Computed values

compound, symmetry, functional, remark, ΔH_mix relative to CsK₂Br₃ (I4/mmm) and CsK₂I₃ (I4/mmm) [meV per atom]
K₂CsI₂Br, "Cmmm, orthorhombic", DFT-HSE06, -, 17.48
K₄Cs₂IBr₅, "Cmmm, orthorhombic", DFT (LDA), doubtful: it includes the strain energy of another functional's geometry, 23.95